Calculations on AgAs2 (space group P21/c, no. 14) with r²SCAN shifted to the HSE06 gap yield a calculated onset–gap separation (E_onset − E_gap) of 0.37 eV, an optical absorption edge at 10 μm⁻¹ (direct transitions only) of 1.44 eV, an α_direct at λ = 589 nm of 27 per μm and a photovoltaic efficiency limit of a 0.5 μm film from direct optical transitions of 22.2 %. Calculations on Ga6Cr4Se15 (space group Cm, no. 8) with r²SCAN yield a K_0 of 46 GPa.